BeBr₄Cu₂ (I4̄2m, No. 121) | SCAN+rVV10 | volume 22.9 Å3/atom
AgAl₄CaGe₂ (R3̄m, No. 166) | PET-OMat-S (machine-learned potential) | volume 20.8 Å3/atom
Cu₇Rh (P4/mmm, No. 123) | r²SCAN | volume 11.8 Å3/atom
Cu2SnTe3 (Imm2), +1% biaxial strain in the (010) plane | HSE12s | volume 29.6 Å3/atom